O(i) in A-La2O3 (charge -1, spin 1/2, about C2h symmetry, nucleus: La with 8 O at 2.39 to 2.83 Å, 2.69 Å from the atom with the most spin, mean of 2 alike) was studied in r²SCAN on HSE06 geometries (remark: this charge is never the stable one), where its site spin magnetisation (Voronoi-cell integration) equals -0.003 electrons. a Si dangling bond with mixed back-bonding (two C, one N) near nitrided-SiO₂-covered 4H-SiC(11-20) (0.6 Å into the 4H-SiC from interface 2, total charge 0, reaction: Si• + NH3 → Si-NH2 + H) was studied in LC-ωPBE + transition-state theory with a kT/h prefactor (remark: one path at one site in one model; the bonds that change differ from those named; an end point may not be fully relaxed; not checked against measurements), where its log₁₀ of the forward reaction rate (s⁻¹) including zero-point energy at 125 °C equals -5.7, its log₁₀ of the forward reaction rate (s⁻¹) including zero-point energy at 400 °C equals 2.2, its common logarithm of the zero-point-corrected back-reaction rate in s⁻¹ at 125 °C equals 2.8 and its common logarithm of the zero-point-corrected back-reaction rate in s⁻¹ at 400 °C equals 7.1. A C atom (in CH3Zn; bonded to 3 H and Zn) of reacted ZnMe2 (split into CH3Zn (on Si) and CH3 (on Si)) on bare Si(100) p(2×2) surface with tilted dimers (areal coverage of 0.85 per square nanometer) was studied in r²SCAN on r²SCAN+rVV10 geometries (remark: other products may be lower), where its net Bader charge of the carbon atom in the ground state equals -0.34 e, its Bader atomic charge q(C) in the core-hole final state, hole charge counted equals -1.17 e and its adsorbate Bader electron gain in the core-hole state (overstates charge transfer) equals 0.44. loss of a neutral Sn atom on electron ionization of gaseous Sn(SH) to leave SH⁺ and 2 free electrons was studied in PBE0-D3(BJ)//ωB97X-D3(BJ) (remark: not checked against measurements; an atom's spin-orbit lowering may be too small), where its thermochemical onset at 0 K equals 13.37 eV.